Calculated properties

* a-Si₃N₄ with 4.3 NH₂/nm² and 4.3 NH/nm², RuO4 adsorbed on a full inhibitor layer of benzenethiol (bound by PhSH + NH2* → C6H5S* + NH3; 3.4 per nm²), less one molecule per cell,, 1.16 nm² cell: transition-state theory on rev-vdW-DF2//r2SCAN+rVV10 (remark: not checked against measurements; one patch of a glass that a learned potential made; the slab has a lower form; with estimated vibrations) Arrhenius activation energy of molecular desorption (250 °C) 0.29 eV, log10 of the rate constant of molecular desorption in s⁻¹ (150 °C) 11.9, log10 of the rate constant of molecular desorption in s⁻¹ (250 °C) 12.6, log10 of the rate constant of molecular desorption in s⁻¹ (350 °C) 13.0